{"formula": "β-silicon carbide", "case": "Ti incorporated on the C sublattice (Ti(C)), relaxed off-site Ti, interstitial–vacancy-like configuration, defect charge +2", "xc": "DFT-r2SCAN", "distance from Ti to C (the 3 nearest C among the neighbors of Ti and of its starting site) [Å]": 2.08, "stretching force constant between Ti and C (the 3 nearest C among the neighbors of Ti and of its starting site) [eV/Å²]": 8.9, "distance from Ti to Si (the 3 nearest Si among the neighbors of Ti and of its starting site) [Å]": 2.29, "stretching force constant between Ti and Si (the 3 nearest Si among the neighbors of Ti and of its starting site) [eV/Å²]": 14.9, "distance from Ti to Si (the 4th nearest Si among the neighbors of Ti and of its starting site) [Å]": 3.17, "stretching force constant between Ti and Si (the 4th nearest Si among the neighbors of Ti and of its starting site) [eV/Å²]": -0.3}